Crystal & Case & Theory & r$_{min}$(K–Ga), charge state q = +1 [Å] \\
\hline
cubic gallium monophosphide & K interstitial (K$_{i}$) & r²SCAN & 2.60 \\